Simulation summary

When the MnP-type NiSi (111) twin boundary with Si in place of Ni (2.63 solute atoms per nm²) is calculated with DFT (r2SCAN), the minimum Si-Ni distance is 2.26 Å, the closest Si-Si approach is 2.48 Å, the Bader charge of the Si solute is 0.30 e and the grain boundary expansion relative to the clean boundary, measured along the boundary normal is 0.14 Å.
We ran HSE06 ΔSCF on r²SCAN geometries on an O atom (neighbours Ga at 1.85 Å (which has 4 O), Ga at 1.86 Å (4 O), In at 2.14 Å (5 O)) in low-density amorphous structure of InGaZnO4 at 5.24 grams per cubic centimetre (defect-free, quenched sample 7) (remark: not checked against measurements; a learned potential made the glass) and found that its ΔE_B(O 1s) with respect to the pristine-film O average is 0.26 eV.
We ran rev-vdW-DF2 on AlCp adsorbed on Al/Rh-terminated RhAl(110) (remark: this method missed its lab check on binding energies) and found that its Gibbs adsorption energy within the harmonic approximation at 200 °C and 10 Pa is -1.85 eV, its Gibbs adsorption energy within the harmonic approximation at 300 °C and 10 Pa is -1.60 eV and its Gibbs adsorption energy within the harmonic approximation at 400 °C and 10 Pa is -1.36 eV.
When the gas-phase dissociative ionization e⁻ + ZnMe(CH2Ph) → Zn(CH2Ph)⁺ + CH3 + 2 e⁻ is calculated with B2GP-PLYP-D3(BJ)//ωB97X-D3(BJ) (remark: not checked against measurements), the 0 K thermochemical limit for the reaction is 9.62 eV.
We ran DFT (r2SCAN) on the Σ3 asymmetric tilt GB in fcc Ir, (110) plane of one grain facing (114) of the other, tilt axis [1-10] (remark: not checked against measurements) and found that its separation energy is 5.11 J/m^2.
We ran HSE06 on r²SCAN geometries on heavily doped InAs (F-43m) with 3.12% substitution of As by Te ([Te] = 5.6×10²⁰ cm⁻³) (periodic array of neutral dopants, at the undoped r2SCAN+rVV10 lattice, no spin-orbit coupling) (remark: not checked against measurements) and found that its relative band velocity at E_F (doped/undoped, with the dopant-array band-folding correction) is 1, its spectral weight of the unfolded band at the Fermi surface is 99 %, its Te-projected weight of the band at E_F is 1.7 % and its projection of the pristine host band onto the atom the dopant replaces, at the Fermi surface is 1.2 %.
We ran RPBE on r²SCAN geometries on substitutional zirconium on an tungsten site in a-W2N (mean over sites) (remark: not checked against measurements; a learned potential made the glass; some hops differ from the host atom's; sites were chosen for an easy hop of the host's atom) and found that its solute–vacancy binding energy for an adjacent W vacancy (positive = attraction) is 0.56 eV.
We ran HISS on oxygen vacancy (V_O) in amorphous indium zinc oxide with In:Zn = 2:1 (Fermi level at the conduction band minimum, against ½O2) (remark: a learned potential made the glass; not checked against measurements) and found that its standard deviation of the formation energy over sites, charge state +2 is 0.53 eV.
When bis(cyclopentadienyl)ruthenium adsorbed on a full inhibitor layer of butylphosphonic acid (bound by BuPO3H2 + OH* → PC4H10O3* + H2O; 0.7 per nm²) on methylated amorphous SiO2 (a model of SiOCH), with 2.8 Si-CH3 and 1.4 OH per nm² (1.45 nm² cell) is calculated with r²SCAN+rVV10 (remark: not checked against measurements; one patch of a glass that a learned potential made; the slab may have a lower form), the adsorption energy of the intact molecule, negative when bound is -0.77 eV.
When an adlayer of WCp on W(110) (1.78 nm² cell) is calculated with rev-vdW-DF2, the work function Φ at 0.6 nm⁻² is 4.67 eV, the mean net charge per adsorbate from Bader analysis, coverage 0.6 per nm² is 0.08 e, the work function Φ at 1.7 nm⁻² is 3.81 eV, the mean net charge per adsorbate from Bader analysis, coverage 1.7 per nm² is -0.28 e, the work function Φ at 2.2 nm⁻² is 3.73 eV and the mean net charge per adsorbate from Bader analysis, coverage 2.2 per nm² is -0.27 e.
When an isolated slab with 8 metal-atom layers built from bulk ferroelectric Pca21 ZrO2 in the (101) orientation (polar axis c, with 1 × (NH2⁻ added on the positive face and H⁺ added on the negative face) per 37 Å² cell) is calculated with one-shot HSE06 on r²SCAN+rVV10 orbitals and geometries (remark: not checked against measurements; sensitive to the arrangement of H), the ionisation energy change ΔIE from the bare film (bulk band-edge reference, two-face average) is -0.53 eV.
We ran DD-PBE0 on HSE06 geometries on a fluorine atom occupying a carbon lattice site (F_C) in 4H-silicon carbide (P6_3mc) (4H polytype, charge 0, spin 1/2, on the quasi-cubic site of C, about Cs symmetry, nucleus: C with 4 Si at 1.87 to 1.89 Å, 4.4 Å from the atom with the most spin, mean of 2 alike) and found that its isotropic ¹³C hyperfine coupling constant is 31.6 MHz, its anisotropic ¹³C HFC A_aniso (A∥ = A_iso + 2A_aniso) is 1.81 MHz and its ∫(ρ↑ − ρ↓) dV over the atom's Voronoi cell is 0.019 electrons.